1. monoclinic hafnium dioxide (P21/c, monoclinic), fluorine dopant on an oxygen site adjacent to hydrogen at an interstitial site, charge +1, spin 1/2, on the O site with 3 Hf at a mean 2.08 Å, about C1 symmetry, nucleus: Hf with 7 O at 2.10 to 2.23 Å and 1 H at 2.34 Å, with the most spin: hybrid DFT (HSE06) (remark: hardly checked against measurements for such a metal; this charge is never the stable one; the orbital term is left out, and may be large; the isotropic part lacks core polarization) principal ¹⁷⁷Hf hyperfine value (smallest in size) 3.81 MHz, principal ¹⁷⁷Hf hyperfine value (middle in size) -14.1 MHz, principal ¹⁷⁷Hf hyperfine value (largest in size) -22.6 MHz